Simulation summary

formula & space group & case & method & remark & substitution energy [eV] \\
\hline
zinc-blende InP & F-43m & Fe substituting for In, 1 in 16 & TM & doubtful: it includes the strain energy of another functional's geometry & 1.59 \\
In$_{2}$Al$_{5}$P$_{2}$As$_{5}$ & No. 8 & lead incorporated on the indium sublattice (PbIn) (next to 4 As), 1-in-6 replacement & r2SCAN+rVV10 & - & 1.68 \\